| compound | space group | functional | result |
|---|---|---|---|
| CaLaFeTaO6 | Pc | r²SCAN+U | 5d-projected electron count per La site in the occupied bands 1.2; DOS-weighted average of E − E_VBM over occupied La 5d states -4.47 eV; 4f-projected electron count per La site in the occupied bands 0.2; DOS-weighted average of E − E_VBM over occupied La 4f states -3.38 eV; 3d-projected electron count per Fe site in the occupied bands 6.1; DOS-weighted average of E − E_VBM over occupied Fe 3d states -3.48 eV |
| intermetallic Ca2Zn3Ga4Al | P-4m2 | DFT (r2SCAN) | 3d-projected electron count per Zn site in the occupied bands 9.9; E_F-referenced center of mass of the occupied Zn 3d partial DOS -7.60 eV; 4s-projected electron count per Ga site in the occupied bands 1.3; E_F-referenced center of mass of the occupied Ga 4s partial DOS -6.43 eV; 4p-projected electron count per Ga site in the occupied bands 3.0; E_F-referenced center of mass of the occupied Ga 4p partial DOS -2.78 eV |
| Sr2Ni3PdSb4 (strontium nickel palladium antimonide) | P-4m2 | DFT (r2SCAN) | 3d-projected electron count per Ni site in the occupied bands 9.0; E_F-referenced center of mass of the occupied Ni 3d partial DOS -1.76 eV; 4d-projected electron count per Pd site in the occupied bands 9.4; E_F-referenced center of mass of the occupied Pd 4d partial DOS -3.29 eV; 5s-projected electron count per Sb site in the occupied bands 1.7; E_F-referenced center of mass of the occupied Sb 5s partial DOS -9.78 eV |
| BaCuGe (barium copper germanide) | Pnma | DFT (r2SCAN) | 4p-projected electron count per Ge site in the occupied bands 3.9; E_F-referenced center of mass of the occupied Ge 4p partial DOS -2.01 eV |
| C22H24CdCl2N8O2S2 | P-1 | r²SCAN+rVV10 | 3p-projected electron count per Cl site in the occupied bands 5.7; DOS-weighted average of E − E_VBM over occupied Cl 3p states -1.10 eV |
| GaHTe | Cm | r²SCAN+rVV10 | 4s-projected electron count per Ga site in the occupied bands 1.2; DOS-weighted average of E − E_VBM over occupied Ga 4s states -6.38 eV; 4p-projected electron count per Ga site in the occupied bands 1.9; 1s-projected electron count per H site in the occupied bands 1.0; DOS-weighted average of E − E_VBM over occupied H 1s states -5.68 eV; 5s-projected electron count per Te site in the occupied bands 1.7 |
| Cm2TeI2 | R-3m | r²SCAN+rVV10 | per-atom curium 6d orbital population (occupied states) 2.3; per-atom curium 5f orbital population (occupied states) 7.2; Cm 5f band centre vs. E_F (occupied states) -4.49 eV; 5s-projected electron count per Te site in the occupied bands 1.5; E_F-referenced center of mass of the occupied Te 5s partial DOS -12.86 eV; 5p-projected electron count per Te site in the occupied bands 4.2 |
| TlBaSrCa2Cu3O9 | Pm | DFT (r2SCAN) | 3d-projected electron count per Cu site in the occupied bands 9.2; E_F-referenced center of mass of the occupied Cu 3d partial DOS -2.85 eV; 2p-projected electron count per O site in the occupied bands 5.2; E_F-referenced center of mass of the occupied O 2p partial DOS -2.48 eV |